Computed values

Q: What does LAK on r2SCAN geometries give for an O atom (bonded to 3 In and 1 Zn; 2.83 Å from the defect) at an O vacancy (charge +2; the missing O was bonded to 4 In; nearest metals In at 2.1 Å, In at 2.2 Å, In at 2.6 Å, In at 2.9 Å and In at 3.5 Å) in amorphous InGaZnO_x (In/Ga/Zn molar ratio 2/1/1) (remark: such values missed their lab check; a learned potential made the glass)?
A: The oxygen-17 quadrupolar coupling C_Q is 2.89 MHz.

Task: estimate the PBEsol on r2SCAN geometries result for an Al atom occupying an Ta site in amorphous Ta2N (unweighted average over sites) (remark: not checked against measurements; a learned potential made the glass; sites were chosen for an easy hop of the host's atom).
Answer: defect-pair binding energy with a neighbouring V_Ta (positive: attractive, negative: repulsive) 0.08 eV, hopping barrier to a neighbouring vacant Ta site 0.32 eV and Q − Q_self for the vacancy hop, with Ta as the self-diffusing atom (barrier difference less binding) -0.52 eV

Q: What does detailed balance with unit sticking on optB88-vdW//rev-vdW-DF2 give for surface-bound H2 on aluminum-terminated Al3Ti(110) (remark: the same calculation in rev-vdW-DF2 missed its lab check on binding energies)?
A: The log10(k_des/s⁻¹) at 200 °C is 11.1, the log10(k_des/s⁻¹) at 300 °C is 11.1 and the log10(k_des/s⁻¹) at 400 °C is 11.0.

Task: estimate the RPBE//r2SCAN+rVV10 result for the reaction Hf* + CH3CN(g) → Hf(CH3CN)* at a top Hf atom (originally bonded to already come out onto the surface, 6.3 Å from its site, and has 6 F) on fluorinated monoclinic HfO2(-111) surface at a F coverage of 18.3 nm⁻² (surface: rebuilt, cell area: 1.31 nm²) (remark: not checked against measurements; the surface has many rebuilt forms, and lower ones may exist; the surface is metastable, as it has a lower form).
Answer: ΔE_uptake of the ligand 0.32 eV

Q: What does ωB97M-V//ωB97X-D3(BJ) give for electron-impact ion-pair formation from gas-phase Mo(C6H6)2 producing Mo(C6H6)⁻ and C6H6⁺ (remark: not checked against measurements)?
A: The 0 K thermochemical threshold energy is 12.06 eV.

Task: estimate the HSE06 on r2SCAN geometries result for a Zn atom (neighbours O at 2.00, 2.00, 2.02, 2.05 and 2.44 Å; nearest metal Zn at 2.90 Å; 2.25 Å from the defect) at an O vacancy (charge +2; the missing O was bonded to 2 In and 2 Zn; nearest metals Zn at 2.3 Å, In at 2.4 Å, Zn at 2.5 Å, In at 2.6 Å and Zn at 3.0 Å) in amorphous In-Ga-Zn oxide (In:Ga:Zn = 5:1:6) (remark: such values missed their lab check; a learned potential made the glass; the sign means little, as η is near 1).
Answer: zinc-67 quadrupolar coupling C_Q -17.1 MHz and ηQ 0.87

Task: estimate the scalar-relativistic CCSD(T) result for the As–La pair (neutral atoms, isolated) (lowest state identified, spin-unrestricted SCF) (remark: unlike r2SCAN's).
Answer: excess of α over β electrons at an interatomic distance of 1.5 Å 0.00

Task: estimate the HSE06 on r2SCAN geometries result for an O atom (bonded to 1 In, 1 Ga and 2 Zn at 1.94 to 2.22 Å) in amorphous InGaZnO_x (In/Ga/Zn molar ratio 2/1/2) (non-defective cell, melt-quench realization 1) (remark: such values missed their lab check; a learned potential made the glass).
Answer: oxygen-17 quadrupolar coupling C_Q -2.14 MHz

Task: estimate the r2SCAN ΔSCF on r2SCAN+rVV10 geometries result for an S atom (bonded to 3 O and C) of intact adsorbed MeSO3H on bare Ru(0001) (coverage 0.99 per nm²) (remark: its lab check passed, but had no case like this; at best metastable, as a reacted form is lower).
Answer: sulfur 2p3/2 electron binding energy below the Fermi level after calibration against a single experimental peak 169.27 eV

Q: What does LAK on r2SCAN geometries give for an O atom (bonded to 1 In and 2 Ga; 2.58 Å from the defect) at interstitial H (charge -1; as a hydroxyl; nearest metals Ga at 2.5 Å, In at 2.6 Å, Ga at 2.8 Å, In at 3.2 Å and In at 3.3 Å) in amorphous In-Ga oxide (In:Ga = 1:1) (remark: such values missed their lab check; a learned potential made the glass; metals trap two of the electrons, and in HSE06 such forms are almost never as stable as charge +1)?
A: The oxygen-17 quadrupolar coupling C_Q is 5.76 MHz.

Task: estimate the transition-state theory on r2SCAN+rVV10 result for the reaction N-H* + Zr(NMe2)4 → N-Zr(NMe2)3* + HNMe2 (first ligand exchange) on (0001) surface of β-Si3N4 covered by 6.0 NH2 and 6.0 NH per nm² (1.50 nm² surface cell) (remark: this method missed its lab check on barriers).
Answer: log10(k/s⁻¹) from the adsorbed state at 100 °C 4.7, log10(k/s⁻¹) from the adsorbed state at 200 °C 6.4, log10(k/s⁻¹) from the adsorbed state at 300 °C 7.5 and log10(k/s⁻¹) from the adsorbed state at 400 °C 8.2

Q: What does ωB97M-V//ωB97X-D3(BJ) give for gaseous Ti(OH)3⁺ (cation of: trihydroxotitanium)?
A: The ground state multiplicity M is 1.

Task: estimate the transition-state theory on rev-vdW-DF2//r2SCAN+rVV10 result for the reaction [C6H17N2Si]* + Mo(NMe2)4 → NMe2* + [C6H17N2Si]Mo(NMe2)3* (Mo(NMe2)4 = tetrakis(dimethylamido)molybdenum) at a full inhibitor layer of bis(dimethylamino)dimethylsilane (bound by SiMe2(NMe2)2 → SiC6H17N2* + ½ H2; 2.0 per nm²) on bare Mo(110) (1.54 nm² cell, gas at 10 Pa) (remark: not checked against measurements; a structure isn't fully relaxed; from a constrained structure, not a true saddle; its electronic state is in doubt; the final products' energy is unknown; with estimated vibrations).
Answer: log₁₀ of the net reaction rate per surface site (s⁻¹) at 150 °C, side reactions ignored -45.0, log₁₀ of the net reaction rate per surface site (s⁻¹) at 250 °C, side reactions ignored -37.5 and log₁₀ of the net reaction rate per surface site (s⁻¹) at 350 °C, side reactions ignored -32.3

Task: estimate the rev-vdW-DF2 result for atomic O on the Al-terminated γ-TiAl(110) surface (indices of the four-atom cell, the most weakly bound atom of an adsorbed layer of 4.4 O atoms/nm² (3 per cell), with the others left on the surface, most stable site).
Answer: maximum displacement of a substrate atom due to all O atoms in the supercell 0.32 angstrom and lattice distortion energy of the host per cell, induced by all O atoms together 0.86 eV

Task: estimate the r2SCAN on r2SCAN+rVV10 geometries result for a free-standing (100) film of 8 cation layers cut from tetragonal (P42/nmc) ZrO2 (indexed on a 3.6 × 3.6 × 5.2 Å cell, with 1 H2O taken up on each face per 37 Å² cell) (remark: not checked against measurements).
Answer: E(parent bulk) − E(monoclinic P21/c bulk) 79.8 meV per cation

Task: estimate the transition-state theory on rev-vdW-DF2//r2SCAN+rVV10 result for the reaction O-H* + MoOCl4 → O-MoCl4(OH)* on model native oxide of W: a-WO3, 4.1 OH nm⁻² (in-plane cell area 1.46 nm², pressure of the gas 10 Pa) (remark: this method missed its lab check on sticking probabilities; one patch of a glass that a learned potential made; other bonds change too; the saddle may be that of another motion; with estimated vibrations).
Answer: decadic logarithm of the rate coefficient in s⁻¹ for reaction out of the adsorbed state at 250 °C 4.0